The neutral H interstitial (H_i) in ordered In2.5Ga0.5S4 [I-4, #82] (calculated in a cell of 28 atoms) was studied in v2-sregTM, where its density of states within about 0.4 eV of the Fermi level equals 0.226 states/eV per atom.
A Ni substitutional on Nb (Ni_Nb) (12-fold site) in Nb2B3 [Cmcm, #63] (doped with 12.5% nickel) was studied in optB88-vdW, where its density of states within about 0.4 eV of the Fermi level equals 0.296 states/eV per atom.
Ba3MgTaNbO9 [P3m1, #156] was studied in DFT-r2SCAN, where its lattice constant a equals 5.783 Å and its lattice constant c equals 7.102 Å.
A (100)-oriented slab of SrPdAuAs2 (approximately 9 Å thick, indexed in the ordered unit cell, with Cd on the outermost Au sites) was studied in DFT-PBEsol, where its density of states within about 0.2 eV of the Fermi level equals 0.411 states/eV per atom.
In4GaAs4Sb (010) [Cm, #8] (4.3 Å thick layer) was studied in DFT-PBEsol, where its calculated band gap equals 1.41 eV.
A Sc substitutional on Zn (Sc_Zn) in cubic ZnS (site fraction 1/27) was studied in BEEF-vdW (remark: doubtful: it includes the strain energy of another functional's geometry), where its substitution energy equals -0.68 eV.
Within DFT-PBEsol, Cd3ZnS2Te2 (11-20) [P3m1, #156] (8.5 Å thick layer) is found to have a calculated smallest direct gap of 1.621 eV.
Within HSEsol, In substituting for Sn in Mg7Sn [I4/mmm] (1 in 9) is found to have a density of states within about 0.4 eV of the Fermi level of 0.340 states/eV per atom.
Within DFT-HSE06, Co5GaC2 [Immm, #71] (remark: not the ground state) is found to have a calculated band gap of 0.00 eV.
V4O9N [P1, #1] (middle pair) was studied in r2SCAN+D3(BJ) (remark: doubtful: the reference from which the result counts may be unsound), where its interaction energy of the pair (negative for attraction) equals -3.297 eV.
Within r2SCAN+D3(BJ), a Ge substitutional on Al (Ge_Al) in chalcopyrite AgAlSe2 (site fraction 1/10) is found to have a net spin moment of the cell of 1 μB and a largest spin moment on one atom of 0.157 μB.
Mg2Ga2S5 [P-3m1, #164] was studied in rVV10, where its mean electron mass equals 0.19 electron masses.